Simulation summary

hybrid DFT (HSE06) run on Y2Se3 [R-3c, No. 167] finished: bulk modulus = 63 GPa